First-principles data

According to PBE+D3(BJ), C5 Ge5 Si1 Sn1 (Pm) (remark: doubtful: the cell and its end members may not have kept one structure) has an excess enthalpy over a mechanical mixture of Pm Ge5Si2C5 and Pm Ge5Sn2C5 of 102.2 meV per atom.